Formula  Symmetry  Method  Remark  Energy of mixing ΔE_mix (reference states: Pt2CuAl and Ag2CuAl, both in space group P4/mmm) [meV atom⁻¹]
AgPtCuAl  Pmmm  OFR2  doubtful: the cell and its end members may not have kept one structure  7.567